Computed values

We ran r²SCAN+rVV10 on HF adsorbed on bare Si(111), with adatoms and rest atoms (2×2) (coverage 0.65 per nm², intact) (remark: at best metastable, as a reacted form is lower in r2SCAN+rVV10) and found that its shortest nonbonded H···Si distance between adsorbate H and surface Si is 2.26 angstrom and its largest-magnitude change in F-H bond length on adsorption (signed) is 0.034 angstrom.
We ran r²SCAN+rVV10 on NEt3 adsorbed on amorphous SiO2 with 4.1 F per nm² (coverage 0.69 per nm², intact) (remark: one small patch, and a learned potential made the glass; the surface is metastable, as it has a lower form) and found that its shortest nonbonded H···Si distance between adsorbate H and surface Si is 2.90 angstrom.